tetragonal CuCoAl2 [I4/mmm] | MS2 | V/N 12.0 Å³/atom